Simulation summary

| Compound | Space group | System | Method | Remark | Result |
|---|---|---|---|---|---|
| AlOs | Pm-3m, cubic | V_Os–F complex, nearest neighbors of F: 2 Al | r2SCAN+rVV10 on rescaled r2SCAN geometries | not checked against measurements | binding energy Eb between the vacancy and the F interstitial (zero-point vibrations omitted, positive if binding is favourable) 3.28 eV; trapping energy of interstitial fluorine at the vacancy (positive if trapping is favourable, including r2SCAN zero-point energy) 3.31 eV |
| Pd2Si | P-62m, hexagonal | V_Si–F complex, the lowest of the inequivalent Si sites, F next to 1 Si, host Si displaced off the lattice sites | r2SCAN+rVV10 on rescaled r2SCAN geometries | not checked against measurements | binding energy Eb between the vacancy and the F interstitial (zero-point vibrations omitted, positive if binding is favourable) 0.77 eV; trapping energy of interstitial fluorine at the vacancy (positive if trapping is favourable, including r2SCAN zero-point energy) 0.78 eV |
| TiSi2 | Fddd, orthorhombic | V_Si–F complex, F adjacent to 2 Ti and 1 Si | r2SCAN+rVV10 on rescaled r2SCAN geometries | not checked against measurements | binding energy Eb between the vacancy and the F interstitial (zero-point vibrations omitted, positive if binding is favourable) 3.09 eV; trapping energy of interstitial fluorine at the vacancy (positive if trapping is favourable, including r2SCAN zero-point energy) 3.09 eV |
| AlTiN2 | I41/amd, tetragonal | V_Ti–F complex, F next to 2 Ti and 5 N and 1 Al, one Al atom moved from its own site to a site of Ti | r2SCAN+rVV10 on rescaled r2SCAN geometries | not checked against measurements; the lone vacancy reconstructs, with one Al atom moved from its own site to a site of Ti | binding energy Eb between the vacancy and the F interstitial (zero-point vibrations omitted, positive if binding is favourable) 1.58 eV; trapping energy of interstitial fluorine at the vacancy (positive if trapping is favourable, including r2SCAN zero-point energy) 1.57 eV |
| Ag | Fm-3m, cubic | F at a vacancy trap site, nearest neighbors of F: 12 Ag | r2SCAN+rVV10 on rescaled r2SCAN geometries | not checked against measurements | binding energy Eb between the vacancy and the F interstitial (zero-point vibrations omitted, positive if binding is favourable) 1.42 eV |
| TaSi2 | P6222 | F trapped at a vacancy of Si, F next to 1 Si and 1 Ta | RPBE on rescaled r2SCAN geometries | not checked against measurements | binding energy Eb between the vacancy and the F interstitial (zero-point vibrations omitted, positive if binding is favourable) 2.62 eV; trapping energy of interstitial fluorine at the vacancy (positive if trapping is favourable, including r2SCAN zero-point energy) 2.65 eV |
| Ni2Si | Pnma, orthorhombic | V_Si–F complex, nearest neighbors of F: 10 Ni | r²SCAN | not checked against measurements | binding energy Eb between the vacancy and the F interstitial (zero-point vibrations omitted, positive if binding is favourable) 2.08 eV; Eb of interstitial F to the vacancy (with ZPE, Eb > 0 for attraction) 2.11 eV |
| ScAl | Pm-3m | F trapped at a vacancy of Al, F next to 1 Al and 4 Sc | RPBE on rescaled r2SCAN geometries | not checked against measurements | binding energy Eb between the vacancy and the F interstitial (zero-point vibrations omitted, positive if binding is favourable) 1.24 eV; trapping energy of interstitial fluorine at the vacancy (positive if trapping is favourable, including r2SCAN zero-point energy) 1.23 eV |
| CoSi | P213 | F trapped at a vacancy of Si, F next to 6 Co and 3 Si | r2SCAN+rVV10 on rescaled r2SCAN geometries | not checked against measurements | binding energy Eb between the vacancy and the F interstitial (zero-point vibrations omitted, positive if binding is favourable) 3.51 eV; trapping energy of interstitial fluorine at the vacancy (positive if trapping is favourable, including r2SCAN zero-point energy) 3.55 eV |
| ScAl3 | Pm-3m, cubic | V_Al–F complex, F adjacent to 1 Al and 2 Sc | PBEsol on rescaled r2SCAN geometries | not checked against measurements | binding energy Eb between the vacancy and the F interstitial (zero-point vibrations omitted, positive if binding is favourable) 1.18 eV; trapping energy of interstitial fluorine at the vacancy (positive if trapping is favourable, including r2SCAN zero-point energy) 1.18 eV |
| AlNi3 | Pm-3m, cubic | V_Ni–F complex, F adjacent to 1 Al and 2 Ni | RPBE on rescaled r2SCAN geometries | not checked against measurements; run without spin, though r2SCAN would give the crystal moments | binding energy Eb between the vacancy and the F interstitial (zero-point vibrations omitted, positive if binding is favourable) 2.33 eV; trapping energy of interstitial fluorine at the vacancy (positive if trapping is favourable, including r2SCAN zero-point energy) 2.37 eV |
| W | Pm-3n | F trapped at a vacancy, the lowest of the inequivalent W sites, F next to 3 W | r²SCAN | not checked against measurements | binding energy Eb between the vacancy and the F interstitial (zero-point vibrations omitted, positive if binding is favourable) 3.37 eV; Eb of interstitial F to the vacancy (with ZPE, Eb > 0 for attraction) 3.38 eV |